Calculated properties

Q: What does harmonic transition-state theory on r²SCAN+rVV10//rev-vdW-DF2 give for the dissociation of adsorbed AlH3(N(CH3)3) into adsorbed AlH3 and adsorbed N(CH3)3 on Mo(110) with 8.0 Cl nm⁻² preadsorbed (supercell area of 1.12 nm²) (remark: the same calculation in rev-vdW-DF2 missed its lab check on clean surfaces' barriers; the barrier may be too high, as the path starts above the reactants' lowest state; the layer rearranges into a higher form than its reference, and a lower one may exist; only an estimate, as no saddle converged; may be too fast, as any rise to the separated fragments isn't counted)?
A: The log₁₀ of the reaction probability per gas-surface collision at 300 °C, without blocking by the layer is -7.5.

Task: estimate the ωB97M-V//r²SCAN+rVV10 result for SiH(NMe2)3 adsorbed on fluorinated bixbyite In2O3(111), with 3.4 bridging F per nm² (associative (non-dissociative) adsorption at 0.56 nm⁻²) (remark: not checked against measurements; at best metastable, as a reacted form is lower in r2SCAN+rVV10; a bond of the surface opens).
Answer: binding energy to the surface (negative if bound) -1.94 eV